Computed values

| Compound | Case | Method | Remark | Co 2p3/2 binding energy (referenced to the Fermi level, calibrated to one measured line) [eV] |
|---|---|---|---|---|
| pristine cobalt (0001) substrate | surface Co atom (bonded to H and 9 Co; level with the adsorbate-free surface's top heavy atom; one of 2 alike) beside the adsorbed product of the step EtSH → SEt* + H* (EtSH dissociates at a bond to H), adsorbed at an areal density of 1.19/nm² | r2SCAN ΔSCF on r2SCAN+rVV10 geometries | its lab check passed, but had no case like this; its calibration, in a metal, may not carry over; the product may have lower forms; about the mean of a spin-split line | 778.36 |